{"compound": "RuO2", "space_group": "No. 136", "system": "cleavage on the (100) plane, rutile-type, interlayer spacing 0.50 Å at the cleavage plane, O as the top layer of each surface", "method": "r²SCAN", "remark": "alternating moments, which are left out, would lower it", "energy per unit area to pull the two half-crystals rigidly apart by 0.15 Å [J/m2]": 0.182, "energy per unit area to pull the two half-crystals rigidly apart by 0.3 Å [J/m2]": 0.611, "energy per unit area to pull the two half-crystals rigidly apart by 0.45 Å [J/m2]": 1.149, "energy per unit area to pull the two half-crystals rigidly apart by 0.6 Å [J/m2]": 1.704, "energy per unit area to pull the two half-crystals rigidly apart by 0.8 Å [J/m2]": 2.376, "energy per unit area to pull the two half-crystals rigidly apart by 1.05 Å [J/m2]": 3.038}